Simulation summary

hydroxylated α-cristobalite SiO2(101) (single silanols, 4.9 OH/nm²), band of the Ru-C stretch of CH bonded to two C and Ru (one mode per cell) at the reacting site before the step O-Ru(C5H5)* + H2O + H2O → O-Ru(OH)* + CpH + H2O (earlier: RuCp2 binds at O-H and loses Cp as CpH), cell covering 1.6 square nanometres by rev-vdW-DF2 → average length of the bonds undergoing the stretching vibration 2.093 Å